diamond cubic Si, As<sub>Si</sub>–N<sub>i</sub>, charge 0, atom: As with 4 Si at 2.38 to 2.76 Å, part of the defect by PBEsol ΔSCF on r2SCAN geometries (remark: such values missed their lab check; one k-point can split like atoms by about 0.3 eV) -> core-level As 3d binding-energy shift (relative to As on Si's site at charge +1) -0.95 eV
initially bare α-Al2O3(0001), after adsorbing 15.3 HF per nm², 1.37 nm² cell by HSE06//r2SCAN+rVV10 (remark: a rebuilt layer, which a real surface needn't reach) -> highest occupied level of the slab (relative to vacuum) -8.61 eV, lowest unoccupied level of the slab (relative to vacuum) -2.41 eV
monoclinic HfO<sub>2</sub>, Ni<sub>Hf</sub>, most stable configuration of each charge state by DD-r2SCAN (remark: the spin is unsure; not checked against measurements) -> transition level above valence band (0/-1) 1.51 eV, pressure coefficient of the transition level's height above the valence band (0/-1) -1 meV/GPa, pressure coefficient of the transition level's depth below the conduction band (0/-1) 9 meV/GPa
gas-phase dissociative ionization e⁻ + ZnMe → Zn⁺ + CH3 + 2 e⁻ by r2SCAN-D4//ωB97X-D3(BJ) (remark: not checked against measurements) -> thermochemical threshold energy at 0 K 10.12 eV
SiMe3(NMe2) adsorbed on bare α-quartz SiO2(0001), closed by siloxane bridges, coverage 0.70 per nm², intact by CCSD(T)-corrected RPA+rSE//r2SCAN+rVV10 (remark: not checked against measurements) -> adsorption energy (negative if bound) -0.43 eV
oxygen vacancy in amorphous In–Ga–O (In:Ga = 2:1), realization no. 4 of the 180-atom cell, electron chemical potential at the CBM, atomic reference ½O<sub>2</sub> by HISS (remark: a learned potential made the glass; not checked against measurements; the highest saddle's energy is only estimated) -> lowest formation energy plus long-range migration barrier (charge +2) 4.07 eV
Cu [Fm-3m], A step (close-packed, with a square microfacet) on the (111) surface, unreconstructed, one layer high, from the vicinal (335) surface with terraces 8.0 Å wide by PBEsol -> lowering of the step energy by relaxation (per period) 44 meV, number of missing neighbours per period (within 3.03 Å, beyond the terraces') 2, step period 2.52 Å, step height 2.06 Å
In-Ga-Zn oxide (amorphous, 2:1:1 metal atomic ratio), Zn atom (neighbours O at 1.96, 1.97, 2.00 and 2.04 Å; nearest metal Zn at 2.71 Å; 4.6 Å from the defect) at an O vacancy (charge +1; the missing O was bonded to 2 In and 1 Ga; nearest metals In at 1.9 Å, Ga at 2.2 Å, In at 2.2 Å, Zn at 3.8 Å and In at 3.9 Å) by LAK on r2SCAN geometries (remark: not checked against measurements; a learned potential made the glass; the isotropic part lacks core polarization; this form is never the stable one in HSE06) -> isotropic ⁶⁷Zn hyperfine coupling 4.8 MHz, principal ⁶⁷Zn hyperfine value (smallest in size) 4.1 MHz, principal ⁶⁷Zn hyperfine value (middle in size) 4.4 MHz, principal ⁶⁷Zn hyperfine value (largest in size) 5.9 MHz